We ran r²SCAN on tetragonal La$_2$Rh$_4$GeSb$_3$ (P-4m2) and found that its plasma energy ħω_p is 3.66 eV, its Fermi-surface rms average of v$_F$ is 4.61 ×10⁵ m/s, its product of resistivity and mean free path is 17.7 ×10⁻¹⁶ Ω m², its plasma frequency along the direction where it is lowest is 2.12 eV, its largest principal value of ω$_p$ is 4.22 eV and its ρ$_{0λ}$ along the best axis is 13.4 ×10⁻¹⁶ Ω m².
We ran r²SCAN+U on triclinic Y$_2$V$_2$O$_7$ (P-1) and found that its shear modulus G is 40.0 GPa, its elastic modulus is 107 GPa, its transverse contraction ratio is 0.34, its calculated density is 4.07 g cm⁻³, its hydrostatic bulk modulus is 111 GPa and its A^U is 1.2.
We ran GW (G₀W₀@r²SCAN) on triclinic La$_2$W$_2$O$_9$ (P-1) and found that its calculated VBM–CBM gap is 4.9 eV.
We ran r²SCAN on tetragonal Ti$_4$Rh$_4$Pt$_5$ (I4/m) and found that its E$_{form}$ is -0.8 eV per atom.
When orthorhombic ZrTaNb$_6$ (Amm2) is calculated with r²SCAN, the single-crystal elastic constant C11 is 202 GPa, the single-crystal elastic constant C12 is 141 GPa, the single-crystal elastic constant C13 is 156 GPa, the single-crystal elastic constant C22 is 218 GPa, the single-crystal elastic constant C23 is 119 GPa and the single-crystal elastic constant C33 is 206 GPa.
We ran r²SCAN on monoclinic Ta$_2$Nb$_4$In$_3$C$_3$ (C2/c) and found that its Ta 5d orbital occupancy per atom is 3.9, its mean energy of the filled tantalum 5d states measured from the Fermi level is -3.39 eV, its Nb 4d orbital occupancy per atom is 4.1, its mean energy of the filled niobium 4d states measured from the Fermi level is -3.20 eV, its In 5s orbital occupancy per atom is 1.1 and its mean energy of the filled indium 5s states measured from the Fermi level is -6.16 eV.
When orthorhombic Rb$_2$MgBr$_3$Cl (Immm) is calculated with HSE, the calculated direct band gap is 5.53 eV and the calculated energy gap including spin-orbit interaction is 5.31 eV.
When orthorhombic Li$_8$P$_2$S (Immm) is calculated with r²SCAN, the hull distance is 47 meV/atom, the cohesive energy is 2.98 eV per atom and the calculated density is 1.62 g cm⁻³.